Computed values

otherwise Cl-terminated Si(001)-(2×1), reaction C2H2(g) → C2H2* (addition to dangling bonds; one C atom bonds to each site) at the two atoms of one dimer (bare Si and bare Si), computational cell spanning 2.36 nm^2 / r2SCAN+rVV10 / zero-point energy correction to the activation barrier from the adsorbed state: -0.01 eV / ZPE contribution to the barrier height measured from the separated reactants: 0.01 eV / ΔZPE_ads (pre-reaction state): 0.02 eV / zero-point correction to the overall reaction energy from separated reactants to product: 0.14 eV
(101) surface of α-cristobalite SiO2 with 4.9 Q³ silanols per nm², reaction O-Al(NMe2)2* + H2O → O-Al(NMe2)(OH)* + HNMe2 (co-reactant's ligand exchange; following O-H* + Al(NMe2)3 → O-Al(NMe2)2* + HNMe2; the grafted Al is bonded to one O and one OH of the surface), computational cell spanning 1.63 nm^2 / r2SCAN+rVV10 / zero-point energy correction to the activation barrier from the adsorbed state: -0.05 eV / ZPE contribution to the barrier height measured from the separated reactants: 0.05 eV
Cl-passivated Ge(001)-(2×1), reaction GeH4(g) + Cl* → GeH3* + HCl(g) (exchange with a surface group; the two bonds swap partners) at a surface Ge atom, 2.56 nm² simulation cell / r2SCAN+rVV10 / zero-point energy correction to the activation energy from the adsorbed state: -0.06 eV / zero-point vibrational energy (ZPVE) correction to the TS energy, relative to the separated reactants: -0.03 eV / zero-point vibrational contribution to ΔE_ads in the pre-reaction state: 0.03 eV / zero-point vibrational contribution to the energy of reaction, from isolated reactants to isolated products: -0.01 eV